Computed values

Compound  Space group  Case  Method  Remark  Result
La$_2$FeB$_{10}$  Pbam, No. 55  -  r²SCAN  -  net magnetic moment 0.00 μB/atom
NdRuSiF  P4/nmm, No. 129  -  r²SCAN  4f moments left out  net magnetic moment 0.00 μB/atom
MgMo3F20  C2/m  -  r2SCAN+U+rVV10  -  formation energy -2.67 eV/atom
Rb$_2$SeS$_4$  C2, No. 5  pair: S Se  a learned potential  -  cost of the cheapest exchange of two atoms by a learned potential, in cells that it relaxed and DFT didn't -0.08 eV; height of the lowest other order in the smallest cells, or in any if it lies clearly below the crystal, by a learned potential, in cells that it relaxed and DFT didn't -4 meV per atom
MoCoIr$_2$  Cmcm, No. 63  (001) facet  RPBE  -  adsorption energy of H by RPBE -0.48 eV; adsorption energy of OH by RPBE -0.32 eV; adsorption energy of H less that of OH by RPBE -0.15 eV
MgRhGa$_2$  Cmcm, No. 63  (010) facet  r²SCAN  -  surface energy 1.13 J/m2
CsLiAl2Te2S2  C2/m  -  r2SCAN+rVV10  -  energy above competing phases 71 meV/atom
In$_7$P$_5$Te$_3$  R3m, No. 160  (11-20) facet  r2SCAN+rVV10  -  surface energy 0.69 J/m2